Calculated properties

When a neutral Sb atom on Si's site in adsorbate-free Si(001)-(2×1) (periodic surface cell, 2.36 nm²) is calculated with HSE06-D3(BJ)//r2SCAN+rVV10 (remark: r2SCAN+rVV10 missed its lab check; its electronic state is in doubt), the E_seg, 9th → 6th layer (negative if favorable) is -0.14 eV.